We ran GLLB-SC on Sn3Ge3N8 (space group C2) ([100] axis strained uniaxially by +0.5%) (remark: doubtful) and found that its hole eff. mass (directional harmonic avg.) is 1.528 m_0.